Pt2TiZrSi2 (P-4m2, #115), (100) biaxial strain, ε = -0.8% / r2SCAN / strain energy: 2.202 meV per atom / average in-plane stress (tensile positive): -2.493 GPa
CaAgCsH4 (I4mm, #107) / HSE06 / computed minimum direct band gap: 2.809 eV